{"formula": "C2 Cr1 Mo1 Se2", "sg": "P2/m", "xc": "PET-OMat-S (machine-learned potential)", "polycrystalline shear modulus in the Voigt-Reuss-Hill approximation [GPa]": 69.40, "E_Hill [GPa]": 177.3, "polycrystalline Poisson's ratio ν (Hill average)": 0.277, "polycrystalline longitudinal sound velocity [km/s]": 6.036, "isotropic aggregate VS [km/s]": 3.350, "elastic Debye temperature θD [K]": 452.8}